Calculated properties

DFT-LDA gives intermetallic MoNiAl$_2$ [Fm$\bar{3}$m] a lowest optical phonon at the zone centre (negative if imaginary) of 189.5 cm⁻¹.
PET-OMAD-S (machine-learned potential) gives the cadmium zinc oxide CdZn$_2$O$_3$ [P31m] a mean lattice thermal conductivity at 300 K of 8.381 W/(m K), a lattice thermal conductivity across the c axis at 300 K of 8.577 W/(m K), a lattice thermal conductivity along the c axis at 300 K of 7.991 W/(m K) and a mean lattice thermal conductivity at 300 K with a single isotope of each element of 8.747 W/(m K).
DFT (r2SCAN) gives Hg$_3$SSe$_2$ [P3m1] (under uniaxial strain of -2.4% in the [11$\bar{2}$0] direction, other dimensions fixed) (remark: without LO-TO splitting) a highest zone-center phonon frequency of 275 cm-1.
DFT (PBEsol) predicts that CdZnTe2 [R3m] (remark: without LO-TO splitting) has a highest zone-center phonon frequency of 178 cm-1.
DFT (PBEsol) gives ordered W$_{0.5}$Mo$_{0.5}$Si$_{0.5}$Ge$_{1.5}$ [Amm2] a longitudinal speed of sound in a polycrystal of 6.377 km/s, a transverse speed of sound in a polycrystal of 3.990 km/s and an elastic Debye temperature of 536.8 K.
DFT (r2SCAN) predicts that LiTlTiF6 [P312] has a volume of 15.8 Å³/atom.
MACE-MPA-0 (machine-learned potential) predicts that the gallium aluminum nitride GaAl$_2$N$_3$ [Immm] (+1.5% biaxial strain parallel to (010)) has an energy relative to the unstrained cell of 3.836 meV/atom and a mean in-plane stress, positive in tension of 4.477 GPa.
RPA@PBEsol predicts that Cr2NiPtN [P4/mmm] (remark: doubtful: it includes the strain energy of another functional's geometry) has an energy of mixing from Ni3PtN and Cr3PtN in the Pm-3m structure of 11.68 meV/atom.
DFT (PBEsol) gives hcp silver [P6$_3$/mmc] ([11$\bar{2}$0]–[0001] shear strain: +2.25%) a lowest optical phonon at the zone centre (negative if imaginary) of 67.80 cm⁻¹.
SevenNet-0 (machine-learned potential) gives Ba$_2$SrAl$_2$AsP$_3$ [Cm] a formation energy of -1.00 eV/atom.
DFT (PBEsol) gives MgIn$_2$GeN$_4$ [I$\bar{4}$2m] a bulk modulus of 144 GPa.
DFT (r2SCAN) gives CaGaAsO [P6$_3$mc] (remark: without LO-TO splitting) a highest zone-center phonon frequency of 641 cm-1.